Simulation summary

At the DFT-r2SCAN level, a disordered solid solution of Mo0.75Nb0.25Pt [Pmma] shows a formation energy of -0.45 eV/atom. At the DFT-r2SCAN level, tetragonal spinel copper manganite shows a formation energy of -1.71 eV/atom. At the DFT-r2SCAN level, a disordered solid solution of Co0.5Fe0.5Si [P2_13] shows a formation energy of -0.38 eV/atom. According to DFT-r2SCAN, a random alloy of LaLu0.5Rh0.5O3 [Pnma] has a formation energy of -3.07 eV/atom. According to r²SCAN+U, Mn3Fe4V6O24 [P-1] has a formation energy of -2.17 eV/atom. According to DFT-r2SCAN, SnV2O7 [Pa-3] has a formation energy of -2.30 eV/atom. According to DFT-r2SCAN, a disordered solid solution of Cu2Cd0.5Mn0.5SiS4 [Pmn2_1] has a formation energy of -0.68 eV/atom. According to r²SCAN+rVV10, RhYCa2 [Amm2] has a formation energy of -0.31 eV/atom. According to r²SCAN+rVV10, NiTeSe2 [P2_1] has a formation energy of -0.15 eV/atom. At the DFT-r2SCAN level, a disordered solid solution of Fe0.25Ti0.75B [Pnma] shows a formation energy of -0.71 eV/atom. At the DFT-r2SCAN level, Ag2HfF6 [P-62m] shows a formation energy of -2.80 eV/atom. According to r²SCAN+rVV10, ramanite-(Cs) (CsB5O6(OH)4·2H2O) has a formation energy of -1.92 eV/atom. According to DFT-r2SCAN, a disordered solid solution of Zr0.267Hf0.733N [Fm-3m] has a formation energy of -1.90 eV/atom. According to r²SCAN+rVV10, Bi2SbTe3 [P-3m1] has a formation energy of -0.22 eV/atom. According to DFT-r2SCAN, a disordered solid solution of Rh0.267Ni0.733Al [Pm-3m] has a formation energy of -0.78 eV/atom. At the DFT-r2SCAN level, ZnNi2O4 [I41/a] shows a formation energy of -1.28 eV/atom.